Computed values

trigonal ordered GeS<sub>0.5</sub>Se<sub>1.5</sub> (P3m1), P-on-Se substitution (site 1 of 3), substituted fraction x = 1/12 / PET-OMat-S (machine-learned potential) (remark: doubtful: it includes the strain energy of another functional's geometry) / energy of substitution: 1.24 eV
rhombohedral ordered Ge<sub>0.1</sub>Si<sub>0.9</sub> (R3m), P-on-Si substitution (site 4 of 9), substituted fraction x = 1/36 / PET-OMat-S (machine-learned potential) / energy of substitution: 0.15 eV
orthorhombic ordered Ge<sub>0.5</sub>Si<sub>0.5</sub>O<sub>2</sub> (C222<sub>1</sub>), Ag-on-Si substitution, substituted fraction x = 1/4 / r²SCAN (remark: doubtful: it includes the strain energy of another functional's geometry) / energy of substitution: 11.67 eV
Nb2CAs MAX phase (P63/mmc), Bi substituting for As, 1 in 8 / r²SCAN / energy of substitution: 2.55 eV